compound; case; functional; remark; reaction energy (each species adsorbed separately) [eV]
the reaction (Cp)* → cyclo[CCHCHCHCH]* + H* on Al/Ni-terminated NiAl(110) precovered with 12.8 Al per nm²; 0.94 nm² cell; rev-vdW-DF2; "not checked against measurements; the surface itself rearranges"; 0.51
the reaction Al(C2H5)2* + ScCl3* → Al(C2H5)2Cl* + ScCl2* on Al/Sc-terminated Al3Sc(111); -; r²SCAN+rVV10//rev-vdW-DF2; this method puts whole depositions too far uphill; 0.77